compound	case	functional	nearest-neighbour Ba–Ge distance, charge state 0 [angstrom]	Ba dopant offset from the lattice site at q = 0 [angstrom]	nearest-neighbour Ba–Ge distance, charge state -1 [angstrom]	Ba dopant offset from the lattice site at q = -1 [angstrom]	nearest-neighbour Ba–Ge distance, charge state -2 [angstrom]	Ba dopant offset from the lattice site at q = -2 [angstrom]
zinc-blende GeSi	barium incorporated on the silicon sublattice	DD-RSH-CAM	2.86	1.29	3.02	1.30	3.08	1.31